Computed values

r2SCAN predicts that Al2Ga2N3As (Cm) has a mean distance from Ga to its 2 nearest neighbours of 1.994 Å and a mean distance from Al to its 2 nearest neighbours of 1.963 Å.